ZnO (zinc oxide) [F-43m, no. 216], aluminum dopant on a zinc site (Al_Zn), defect formation energy minimized over growth conditions by r2SCAN with HSE06 band edges (remark: further charges may be stable) => formation energy at the VBM for charge state 0 0.20 eV